* N on the O site near the interface of SiO2 on Si3N4, within a-SiO2, 0.3 Å beyond interface 2, first shell of 2 Si: HISS (remark: one site in one model; the same calculation in HSE06 missed its lab check) transition level above valence band of amorphous Si3N4 (0/-1) 1.01 eV
* wurtzite GaN (P63mc), As on N's site next to interstitial Be, charge +2, Cs symmetry, local vibrational mode: the highest of 7: RPBE at r2SCAN's lattice (remark: may lie within the host's longitudinal optical band) harmonic wavenumber 757 cm-1